Computed values

When a Zr$_{4}$HfC$_{4}$N(1 1 0) slab in I4/mmm (film 7.0 angstroms in thickness) is calculated with HSEsol, the calculated energy gap is 0.00 eV. We ran sX-LDA on a (11-20) film of ZnAlPS (about 13 Å thick (on the ordered crystal's own axes)) and found that its calculated energy gap is 2.17 eV. We ran HISS+SOC on PdTeO$_{3}$ in P2$_{1}$/m and found that its calculated energy gap is 2.98 eV. We ran PBEsol on a CuYBaSe$_{3}$(0 1 0) slab in P2$_{1}$/m (film 4.1 angstroms in thickness) and found that its calculated energy gap is 1.94 eV. When the (010) surface of Na2CrF4 in P21/c (4.7 Å film) is calculated with SCAN+rVV10, the calculated energy gap is 1.98 eV. We ran PBEsol on GaB$_{4}$As$_{5}$ in Imm2 and found that its calculated energy gap is 0.25 eV. We ran HSE06 on Ga$_{2}$InLa$_{4}$ in R$\bar{3}$m and found that its calculated energy gap is 0.00 eV. We ran PBEsol on a thin (10$\bar{1}$0)-oriented layer of InCu (roughly 11 Å in thickness, outermost In sites occupied by Sn) and found that its calculated energy gap is 0.00 eV. We ran HSE06 on an α-quartz GeO$_{2}$(10$\bar{1}$1) slab in P3$_{1}$21 (film 10.3 angstroms in thickness) and found that its calculated energy gap is 2.42 eV. Measurements on bulk GeO2 (hexagonal, quartz type, P3121) find a band gap of 6.6 eV. When a Pd$_{2}$B(1 1 0) slab in Pnnm (film 3.5 angstroms in thickness) is calculated with HSE06, the calculated energy gap is 0.00 eV. We ran HSE06 on the (100) surface of Ba2SnBi2 in Cmc21 (4.7 Å film) and found that its calculated energy gap is 1.36 eV. We ran MS2 on GaSO3H in P-1 and found that its calculated energy gap is 4.62 eV. We ran HSE06 on the (10-10) surface of Sr2Pt3Zn6 in P-62m (13.3 Å film) and found that its calculated energy gap is 0.00 eV. When a SnGaTi$_{4}$(11$\bar{2}$0) slab in P$\bar{6}$m2 (film 6.9 angstroms in thickness) is calculated with r²SCAN, the calculated energy gap is 0.00 eV. When Co$_{3}$V in P6$_{3}$/mmc is calculated with PBEsol, the calculated energy gap is 0.00 eV. When a Pt$_{5}$Ti$_{3}$(1 1 0) slab in P4/mmm (film 4.7 angstroms in thickness) is calculated with HSE06, the calculated energy gap is 0.00 eV.